When Ta(NH)Br₂* on the N-terminated ε-TaN(101̄1) surface is calculated with rev-vdW-DF2, the internal N-H bond length of the adsorbate is 1.03 Å.
When MoHI₃(a) → MoI₃(a) + H(a) on the Mo(110) facet is calculated with harmonic transition-state theory on RPBE//rev-vdW-DF2 (remark: a bond is so stretched that an adsorbate may be little more than its pieces), the log10 of the reverse rate constant in s⁻¹ at 300 °C, per site at unit coverages is 9.5.